Simulation summary

Si₇C [#121], at 10 GPa
functional: r2SCAN
average volume per atom: 15.9 Å3/atom

CsZn₄BiAs₂ [#123], at 2 GPa
functional: PET-OMAD-S (machine-learned potential)
average volume per atom: 23.1 Å3/atom

Ga3P2As [P63mc]
functional: vdW-DF2
average volume per atom: 23.8 Å3/atom

YNi2Zn [P63/mmc]
functional: SevenNet-0 (machine-learned potential)
average volume per atom: 16.3 Å3/atom